A B-on-N antisite in c-BN (net spin 0 μB at charge +4 and 1 μB at charge +3) was studied in HSE06 (remark: one charge is never the lowest (negative U); an unsure charge correction; such barriers missed their lab check, and real ones can be far lower), where its Marcus barrier for electron capture in charge state +4 equals 1.62 eV, its height of the crossing point above the initial-state minimum in the configuration coordinate diagram, hole capture at q = +3 equals 0.20 eV and its nonradiative hole capture barrier in the Marcus approximation, charge state +3 before capture equals 0.15 eV.
Ag on Zn's site next to a vacancy of Zn in wurtzite ZnO (P63mc) (charge +1, spin 1, about C1 symmetry, nucleus: O with 3 Zn at 1.92 to 1.93 Å, 3.45 Å from the atom with the most spin) was studied in PBEsol on HSE06 geometries (remark: the ground state is unsure), where its ¹⁷O isotropic hyperfine coupling constant equals -2.31 MHz, its axial component of the ¹⁷O hyperfine tensor, (A∥ − A_iso)/2 equals -6.51 MHz, its quadrupolar coupling constant χ of oxygen-17 equals 1.54 MHz and its integrated spin magnetization in the atom's Voronoi volume equals 0.103 electrons.
Within r2SCAN on HSE06 geometries, an In-on-Hf substitution in orthorhombic HfO₂ (Pca2₁) (charge 0, spin 1/2, about C1 symmetry, nucleus: O with 3 Hf at 2.05 to 2.15 Å, 4.92 Å from the atom with the most spin) (remark: a lower, rearranged state exists; the electron may be partly the host's own; in a test radical the isotropic part was over 25% off the all-electron value) is found to have a ¹⁷O isotropic hyperfine coupling constant of -5.70 MHz and an axial component of the ¹⁷O hyperfine tensor, (A∥ − A_iso)/2 of -6.27 MHz.
Within RPBE on rescaled rev-vdW-DF2 geometries, the Ti₅Si₃(0001) slab with one Zr atom substituted at the Si site 2.6 Å below its Si/Ti-terminated surface (remark: the same calculation in rev-vdW-DF2 missed its lab check on pure metals) is found to have a substitution energy of Zr for Si relative to bulk Zr and bulk Si of 3.55 eV and an E_seg (vs. equivalent site 5.1 Å deep, negative when this site is preferred) of -0.32 eV.